1. h-boron nitride, C_{N}–Vac_{N} pair, at the measured lattice, charge +1, spin 1/2, about Cs symmetry, nucleus: B with 2 N at 1.43 to 1.44 Å and 1 C at 1.54 Å, 1.54 Å from the atom with the most spin: HSE (remark: in a test radical the isotropic part was over 25% off the all-electron value) isotropic hyperfine parameter a for ¹¹B -18.3 MHz, ¹¹B anisotropic hyperfine constant b (A∥ = a + 2b) -1.72 MHz
2. 4H-SiC (P63mc), B on Si's site next to Mg on Si's site, 4H polytype, charge -2, spin 1/2, on the quasi-cubic site of Si and the quasi-cubic site of Si, about C1 symmetry, nucleus: B with 4 C at 1.67 to 1.78 Å, part of the defect, 1.67 Å from the atom with the most spin: PBEsol on HSE06 geometries isotropic hyperfine parameter a for ¹¹B -13.5 MHz, ¹¹B anisotropic hyperfine constant b (A∥ = a + 2b) 1.09 MHz, CQ(¹¹B) -0.57 MHz, net spin within the atom's Voronoi cell 0.004 electrons
3. wurtzite gallium(III) nitride (P6₃mc, No. 186), B_{Ga}–Fe_{Ga} pair, charge 0, spin 5/2, about C1 symmetry, nucleus: B with 4 N at 1.65 to 1.68 Å, part of the defect, 3.12 Å from the atom with the most spin: DD-PBE0 on HSE06 geometries isotropic hyperfine parameter a for ¹¹B 1.13 MHz, ¹¹B anisotropic hyperfine constant b (A∥ = a + 2b) 0.83 MHz, CQ(¹¹B) 0.13 MHz, net spin within the atom's Voronoi cell 0.010 electrons
4. wurtzite aluminium nitride, B_{Al}–Y_{Al} pair, charge +1, spin 1/2, about Cs symmetry, nucleus: B with 3 N at 1.46 to 1.53 Å, part of the defect, 2.82 Å from the atom with the most spin: r²SCAN on HSE06 geometries (remark: in a test radical the isotropic part was over 25% off the all-electron value) isotropic hyperfine parameter a for ¹¹B 0.96 MHz, ¹¹B anisotropic hyperfine constant b (A∥ = a + 2b) 0.50 MHz